DFT results

A sheet of In2TeSe in Cm (1 layer) was studied in HSE06+D3, where its cleaving energy equals 0.22 J/m^2.